Calculated properties

We ran RPBE//rev-vdW-DF2 on Ir(hfac)(CO)2 adsorbed on Ir(211) precovered with 5.5 H per nm² (1.82 nm² cell, hfac: hexafluoroacetylacetonate) (remark: the same calculation in rev-vdW-DF2 missed its lab check on clean surfaces) and found that its surface binding energy of the adsorbate, E_b (negative if bound) is -0.20 eV. When NH3 adsorbed on Ru(10-15) precovered with 1.8 (EtCp) per nm² (1.69 nm² cell) is calculated with rev-vdW-DF2 (remark: this method missed its lab check on clean surfaces), the surface binding energy of the adsorbate, E_b (negative if bound) is -0.99 eV. We ran RPBE-D3//r2SCAN+rVV10 on the SiH₃Cl/monoclinic HfO₂(1̄11) adsorption system, bare surface (non-dissociative adsorption, θ = 0.76 nm⁻²) (remark: not checked against measurements; partly dissociated, with a bond stretched by over 18%; at best metastable, as a reacted form is lower in r2SCAN+rVV10) and found that its adsorption energy, negative when adsorption is favourable is -1.04 eV. We ran rev-vdW-DF2 on H₂O adsorbed on N(CH₃)₂-precovered Mo(321) with 3.6 N(CH₃)₂ per nm² (slab area 1.11 × 10⁻¹⁴ cm² per cell) (remark: this method missed its lab check on clean surfaces) and found that its surface binding energy of the adsorbate, E_b (negative if bound) is -0.52 eV and its adsorption energy relative to that on the clean surface (positive = destabilized) is 0.33 eV. When Hacac adsorbed on Ni/Si-terminated NiSi(010) (axes b < a < c) (Hacac: acetylacetone (enol)) is calculated with optB88-vdW//rev-vdW-DF2 (remark: the same calculation in rev-vdW-DF2 missed its lab check), the surface binding energy of the adsorbate, E_b (negative if bound) is -2.26 eV and the formation energy relative to CH₄(g), H₂O(g) and H₂(g) is 2.97 eV. We ran r2SCAN+rVV10 on WF₆ on the (0001) surface of low quartz, α-SiO₂, with 9.7 F per nm² (non-dissociative adsorption, θ = 0.70 nm⁻²) (remark: not checked against measurements) and found that its adsorption energy, negative when adsorption is favourable is -0.32 eV. When Co(CO)₃(NO) adsorbed on CoSi₂(110) exposing both Co and Si atoms is calculated with r2SCAN+rVV10//rev-vdW-DF2 (remark: the same calculation in rev-vdW-DF2 missed its lab check; a bond is so stretched that an adsorbate may be little more than its pieces; a ligand is bound by another atom than usual), the surface binding energy of the adsorbate, E_b (negative if bound) is -2.78 eV and the energy of formation from Co(s), CH₄(g), H₂O(g), NH₃(g) and H₂(g) is 7.27 eV.